Computed values

Compound; Space group; System; Theory; Remark; E_form [eV]
Cr3Si-type Nb₃Rh; -; neutral missing rhodium atom (v_Rh), 32-atom simulation cell, Rh-rich chemical potentials; DFT (PBEsol); doubtful: it includes the strain energy of another functional's geometry; 4.69
Ge₂As₂Te₅; P3̄m1, #164; neutral missing tellurium atom (v_Te) (next to 3 As), 36-atom cell, chemical potentials of the pure elements; PW91; doubtful: it includes the strain energy of another functional's geometry; 1.49